crystal  space group  system  functional  remark  result
Ta4Pd  Fmmm  -  HISS  -  DOS near EF (about ±0.2 eV) 0.715 states/eV per atom
PtRh2Mg5  Pbam, no. 55  neutral Rh-on-Pt antisite defect (Rh_Pt), pure-element reservoirs, 32-atom supercell  HSE06  doubtful: it includes the strain energy of another functional's geometry  ΔEf 0.54 eV
D019 GaFe3  -  Pt incorporated on the Fe sublattice (Pt_Fe), dopant: Pt, 5.56%  HSE06  -  DOS near EF (about ±0.4 eV) 0.328 states/eV per atom; spin polarization near the Fermi level -32.70 %; total magnetic moment per cell 48.86 μ_B; maximum local spin moment 3.110 μ_B
Ti2GaC MAX phase  P63/mmc  (10-10) surface, 7.9 Å film  PBEsol  -  surface energy per unit area 2.75 J/m^2